Within transition-state theory on r2SCAN+rVV10, the reaction [C2H5S]* + Ru(tmm)(CO)3 → [C2H5S]Ru(tmm)(CO)2* + CO (Ru(tmm)(CO)3 = tricarbonyl(trimethylenemethane)ruthenium) at a full inhibitor layer of diethyl sulfide (bound by Et2S → C2H5S* + C2H5*; 2.2 per nm²) on clean TiN(100) surface (surface cell area 1.78 nm², p = 10 Pa) (remark: not checked against measurements; a higher saddle may lie on the way; an unconfirmed saddle; other bonds change too; with estimated vibrations) is found to have a log10 of the reverse rate constant in s⁻¹ (250 °C) of 2.3.